{"compound": "clean monoclinic HfO2(-111) slab", "system": "surface Hf atom (bonded to 6 O and H; 1.4 Å below the adsorbate-free surface's top heavy atom) beside intact adsorbed SiH3(NiPr2), at a coverage of 0.76/nm²", "method": "r2SCAN ΔSCF on r2SCAN+rVV10 geometries", "remark": "its lab check passed, but had no case like this; its calibration, in a metal, may not carry over; at best metastable, as a reacted form is lower; less sure for a transition metal in a compound", "E_B(Hf 4f7/2) (adsorbate-free surface E_vac = 0, calibrated to one experimental line) [eV]": 21.55}